Computed values

- RuRhPt4Al6 (space group I4/mmm): hybrid DFT (HSE06) (remark: doubtful: the cell and its end members may not have kept one structure) ΔH_mix relative to RhPt₂Al₃ (P4/mmm) and RuPt₂Al₃ (P4/mmm) -1.099 meV/atom